Be2Sn2SbP3 (space group C2, No. 5) was studied in hybrid DFT (HSE06), where its computed band gap equals 1.0 eV.